First-principles data

Cd2SSe (R3m) by DFT (PBEsol) → lowest optical phonon at the zone centre (negative if imaginary) 27.68 cm⁻¹
cubic Ba$_{2}$AlTaO$_{6}$ (barium aluminum tantalate) (Fm-3m, no. 225) by SevenNet-0 (machine-learned potential) → lowest optical phonon at the zone centre (negative if imaginary) 125.8 cm⁻¹
orthorhombic W$_{2}$Ti$_{2}$Si$_{3}$Ge (Pmm2, no. 25) by PET-OMat-S (machine-learned potential) → lowest optical phonon at the zone centre (negative if imaginary) 97.97 cm⁻¹
orthorhombic ThMoB$_{4}$ (Cmmm, no. 65) by PET-MAD-S 1.6 (machine-learned potential) → lowest optical phonon at the zone centre (negative if imaginary) 117.8 cm⁻¹
rhombohedral AuSbS$_{2}$ (R3m, no. 160) by DFT (PBEsol) → lowest optical phonon at the zone centre (negative if imaginary) -30.04 cm⁻¹
tetragonal ordered In$_{0.5}$Al$_{0.5}$P (P-4m2, no. 115), (001)-plane biaxial strain: +1.6%, cell clamped out of plane by DFT (PBE) → lowest optical phonon at the zone centre (negative if imaginary) 105.2 cm⁻¹
orthorhombic TiSi (titanium monosilicide) (Cmmm, no. 65), +1.6% strain along [001], no Poisson relaxation by DFT (PBEsol) → lowest optical phonon at the zone centre (negative if imaginary) 135.2 cm⁻¹
Zn3AsSb (Pm-3m) by DFT (PBEsol) → lowest optical phonon at the zone centre (negative if imaginary) -115.0 cm⁻¹
C15 HfMo$_{2}$ by MACE-MPA-0 (machine-learned potential) → lowest optical phonon at the zone centre (negative if imaginary) 101.9 cm⁻¹
cubic LiAgO (F-43m, no. 216) by DFT (PBE) → lowest optical phonon at the zone centre (negative if imaginary) -63.34 cm⁻¹
tetragonal PbSnO$_{3}$ (lead metastannate) (P4mm, no. 99) by DFT (PBEsol) → lowest optical phonon at the zone centre (negative if imaginary) -63.25 cm⁻¹, mean electronic relative permittivity 5.922, long-wavelength refractive index (mean over directions) 2.433, birefringence (extraordinary less ordinary index) -0.083
trigonal InGa$_{3}$Se$_{3}$S (P3m1, no. 156), ε_[0001] = +1.5%, uniaxial by PBE+D3(BJ) → lowest optical phonon at the zone centre (negative if imaginary) 16.47 cm⁻¹
trigonal ordered Cd$_{0.5}$Hg$_{0.5}$Se (P3m1, no. 156) by DFT (PBEsol) → lowest optical phonon at the zone centre (negative if imaginary) 24.66 cm⁻¹
hcp Sc (P63/mmc), at 3 GPa by DFT (PBE) → lowest optical phonon at the zone centre (negative if imaginary) 136.5 cm⁻¹
akimotoite (magnesium metasilicate), ε_[0001] = -2%, uniaxial by rigid-ion Morse (force field) → lowest optical phonon at the zone centre (negative if imaginary) 205.3 cm⁻¹
ScGa3O6 (R3) by DFT (PBE) → lowest optical phonon at the zone centre (negative if imaginary) 148.8 cm⁻¹
trigonal Cd$_{3}$SeTe$_{2}$ (P3m1, no. 156), ε_[0001] = -2.4%, uniaxial by PET-MAD-S 1.6 (machine-learned potential) → lowest optical phonon at the zone centre (negative if imaginary) 19.37 cm⁻¹
fluorite-type Al$_{2}$Cu, pressurized to 20 GPa by DFT (PBEsol) → lowest optical phonon at the zone centre (negative if imaginary) 337.8 cm⁻¹
rhombohedral CaBi$_{2}$O$_{4}$ (R3m, no. 160) by DFT (PBE) → lowest optical phonon at the zone centre (negative if imaginary) -58.07 cm⁻¹, mean electronic relative permittivity 5.674, long-wavelength refractive index (mean over directions) 2.382, birefringence (extraordinary less ordinary index) -0.114
tetragonal BiCuSeO (P4/nmm, no. 129), pressurized to 5 GPa by DFT-LDA → lowest optical phonon at the zone centre (negative if imaginary) 64.86 cm⁻¹
orthorhombic FeBiBr (Pmn2$_{1}$, no. 31) by SevenNet-l3i5 (machine-learned potential) → lowest optical phonon at the zone centre (negative if imaginary) 45.88 cm⁻¹
orthorhombic KYHf$_{2}$Te$_{6}$ (Amm2, no. 38) by MACE-MPA-0 (machine-learned potential) → lowest optical phonon at the zone centre (negative if imaginary) -44.37 cm⁻¹
B2 nickel monoaluminide (Pm-3m, no. 221), (001) plane strained biaxially by -1.5% by DFT (PBEsol) → lowest optical phonon at the zone centre (negative if imaginary) 305.6 cm⁻¹
CaMgZnN2 (P2/c) by DFT (PBE) → lowest optical phonon at the zone centre (negative if imaginary) 91.12 cm⁻¹